crystal; space group; case; functional; remark; result; measured
ordered In₀.₅Ga₀.₅P₀.₇₅Sb₀.₂₅; No. 156; -; PBE; doubtful: it includes the strain energy of another functional's geometry; E_form -0.16 eV/atom; -
ordered Ge₀.₂₅Si₀.₇₅O₂; No. 5; -2% biaxial strain in the (100) plane; LDA; -; atomic volume 13.2 Å^3/atom; -
ordered Ga₀.₅Al₁.₅O₃; No. 146; +1.5% biaxial strain in the (0001) plane; MACE-MPA-0 (machine-learned potential); -; "strain-induced change in total energy 6.361 meV/atom; half-trace of the in-plane stress tensor (compression negative) 7.383 GPa"; -
tetragonal rutile SnO₂; -; -1.5% uniaxial strain along [001]; rigid-ion Morse (force field); without LO-TO splitting; highest optical phonon frequency at Γ 861 1/cm; unstrained SnO2 (rutile, P42/mnm): highest zone-centre phonon = 782 cm⁻¹ (single crystal, B2g)